DFT results

Within PBEsol, Al2CuPt2Ru3 (space group P4/mmm, No. 123) is found to have a near-Fermi-level density of states (DOS, window half-width ≈ 0.4 eV) of 0.878 states/eV per atom.

Ge2Hf2Ti (space group P4/mbm, No. 127) was studied in PBEsol, where its volume equals 17.5 Å^3/atom.

Within PET-OMat-S (machine-learned potential), Al8CuIrNi4Pt2 (space group C2/m, No. 12) is found to have a bulk modulus B0 of 164 GPa.

A mercury-for-aluminum substitution (next to 6 Al and 6 Co) in Al3Co3Cu (space group R3m, No. 160) (x_Hg = 16.7%) was studied in PBEsol (remark: doubtful), where its electron spin polarization in an energy window around EF equals -40.93 %.

A two-dimensional crystal of Cl4GaOTa (space group C2, No. 5) (thickness 1 layer) was studied in r²SCAN+rVV10, where its ionisation energy equals 7.16 eV.

Within LDA, Hf3InTi (space group Cmcm, No. 63) is found to have a near-Fermi-level density of states (DOS, window half-width ≈ 0.4 eV) of 1.042 states/eV per atom.

a (110)-oriented CoIr2Zn surface (space group P4mm, No. 99) (7.6-Å-thick slab) was studied in r2SCAN, where its near-Fermi-level density of states (DOS, window half-width ≈ 0.2 eV) equals 0.830 states/eV per atom, its electron spin polarization in an energy window around EF equals -24.71 % and its maximum site-projected spin moment equals 1.941 Bohr magnetons.

A two-dimensional crystal of Fe2Te (space group P-3m1, No. 164) (thickness 1 layer) was studied in LDA (remark: doubtful), where its E_form equals 0.00 eV atom⁻¹.

Within r2SCAN, a neutral scandium vacancy in Al4Fe2Sc (space group I4/mmm, No. 139) (calculated in a cell of 28 atoms) is found to have a near-Fermi-level density of states (DOS, window half-width ≈ 0.4 eV) of 0.494 states/eV per atom, an electron spin polarization in an energy window around EF of -21.49 %, a net spin magnetisation per cell of 15.18 Bohr magnetons and a maximum site-projected spin moment of 2.269 Bohr magnetons.

A neutral platinum vacancy in CaO4Pt2 (space group P42/mmc, No. 131) (calculated in a cell of 28 atoms) was studied in r2SCAN, where its mean radial displacement of the defect's first coordination shell (positive outward) equals 0.003 Å and its greatest distance moved by any host atom equals 0.234 Å.

A neutral molybdenum-on-tungsten antisite (site 3 of 3) in C3Mo2W4 (space group Cm, No. 8) (calculated in a cell of 27 atoms) was studied in MS-PBEl, where its near-Fermi-level density of states (DOS, window half-width ≈ 0.4 eV) equals 0.568 states/eV per atom.

A bismuth-for-zinc substitution (site 2 of 2) in CdHg4Te8Zn3 (space group Cmm2, No. 35) (site fraction 1/6) was studied in optB86b-vdW, where its computed HOMO-LUMO energy gap ΔEHL equals 0.000 eV.

alpha-C2Y was studied in HSE06, where its near-Fermi-level density of states (DOS, window half-width ≈ 0.2 eV) equals 0.225 states/eV per atom and its average band velocity magnitude at EF equals 10.50 10⁵ m/s.

Within HSE06, a neutral niobium-on-tantalum antisite (site 2 of 2) in N5NbTa2V2 (space group P3m1, No. 156) (calculated in a cell of 40 atoms) is found to have a near-Fermi-level density of states (DOS, window half-width ≈ 0.4 eV) of 0.048 states/eV per atom.

Within PET-OMat-S (machine-learned potential), the (11-20) surface of Sc2SbSe (space group P-6m2) (5.9 Å film) is found to have a specific surface energy of 0.93 J/m2.

The (100) surface of Zr4IrGa (space group I422) (6.6 Å film) was studied in optB88-vdW (remark: doubtful: it includes the strain energy of another functional's geometry), where its specific surface energy equals 2.01 J/m2.